| Compound | Symmetry | System | Theory | Remark | Harmonic mean of the directional hole effective masses [m_0] |
|---|---|---|---|---|---|
| Na2GeO3 | Cmc21 | - | r²SCAN | doubtful | 3.420 |
| tetragonal ordered Ba<sub>0.5</sub>Sr<sub>0.5</sub>TiO<sub>3</sub> | No. 123 | - | r²SCAN | doubtful | 1.180 |
| Sn5MgO6 | P4mm | +0.75% biaxial strain in the (001) plane | SCAN | - | 1.387 |
| cubic Ge<sub>2</sub>In<sub>2</sub>O<sub>7</sub> | - | at 6 gigapascals | GGA-PBEsol | - | 1.792 |